Calculated properties

At the r²SCAN + SOC level, Ag<sub>2</sub>SiTe<sub>2</sub>Se (Cmc2<sub>1</sub>) (remark: The undoped crystal's own electrons and holes change the coefficient by 10 μV/K or more up to 10¹⁸ per cm³ at 600 K and up to 10¹⁹ at 900 K, and the second set's often at heavier doping and lower temperature too. Those values hang on the gap, and on giving electrons and holes the same relaxation time. r2SCAN usually makes a gap too narrow. HSE06 gives these bands a gap of 1.03 eV) shows a S<sub>a</sub> (undoped, 600 K) of -29 uV/K, a S<sub>a</sub> (undoped, 900 K) of 97 uV/K, an intrinsic Seebeck coefficient along the b axis at 600 K of -362 uV/K, an intrinsic Seebeck coefficient along the b axis at 900 K of -155 uV/K, a Seebeck tensor component S<sub>cc</sub> at 600 K without doping of -497 uV/K and a Seebeck tensor component S<sub>cc</sub> at 900 K without doping of -309 uV/K.
According to r2SCAN, Sc<sub>3</sub>LaS<sub>6</sub> (P2<sub>1</sub>/m) has a vibrational free energy F<sub>vib</sub> at T = 50 K of 39 meV atom⁻¹, a vibrational free energy F<sub>vib</sub> at T = 100 K of 37 meV atom⁻¹, a vibrational free energy F<sub>vib</sub> at T = 200 K of 23 meV atom⁻¹, a vibrational free energy F<sub>vib</sub> at T = 298 K of -1 meV atom⁻¹, a vibrational free energy F<sub>vib</sub> at T = 600 K of -115 meV atom⁻¹ and a vibrational free energy F<sub>vib</sub> at T = 1000 K of -327 meV atom⁻¹.